Computed values

Formula  Symmetry  Functional  Remark  Result
Y2Mg2In  I4/mmm  r²SCAN  -  formation energy -0.3 eV per atom
(HF)4(NF3)  P1  BSE on r2SCAN  -  linear dichroism of the N K edge 12.316 Mb; depth of the N K edge's first peak under the conduction band by the Bethe-Salpeter equation 9.5 eV
BeGeF6  R-3  r²SCAN  -  density 4.15 g/cm³; energy above competing phases 43 meV/atom; cohesive energy 4.48 eV/atom
RbTlS  P3m1  vdW-DF-cx  -  volume 33 Å³ per atom
Sr5Ta4O15  P-3c1  r²SCAN  -  density 7.28 g/cm³; energy above competing phases -15 meV/atom; cohesive energy 6.80 eV/atom
CsLuO2  R3  r²SCAN  -  net magnetic moment 0.0 μB per atom
TlInCl2  Pmmn  r2SCAN+rVV10  -  formation energy -1.1 eV per atom
Tl3VO4  P6_3  HSE06  -  calculated band gap 3.4 eV
Ca2ZnGa2  Cmcm  r2SCAN+rVV10  -  density 4.18 g/cm³; energy above competing phases 26 meV/atom; cohesive energy 2.91 eV/atom; states at Fermi level 0.36 per eV per atom
NaLiBeF4  Pnma  r²SCAN  -  electronic permittivity 1.80; lowest optical vibration 67 cm⁻¹; highest vibration at Γ, with the longitudinal shift 976 cm⁻¹; polar coupling factor 1/ε∞ − 1/ε0 0.378
Sr2InGe2  P4/mbm  GGA-PBEsol  -  formation energy -0.5 eV per atom
OsO2F  Imma  r2SCAN+rVV10  the magnetic order is undecided  net magnetic moment 0.1 μB per atom